Simulation summary

HSE06 ΔSCF on r2SCAN+rVV10 geometries predicts that a C atom (in CHF2; bonded to H and 2 F, and to Si of the surface) of reacted CF2 (turned into CHF2 (with H from the slab, on Si)) on Si(110):H with a single H on every topmost Si atom (coverage 0.80 per nm²) (remark: not checked against measurements; other products may be lower) has a ΔBE(C 1s) vs. gas-phase CF2 (reference C bonded to 2 F) of -5.55 eV.